SnLa2N2S2 [P-6m2, No. 187] / PET-OMAD-S (machine-learned potential) / volume 20.1 Å³/atom
zinc blende AlP / GFN1-xTB (tight binding) / volume 21.5 Å³/atom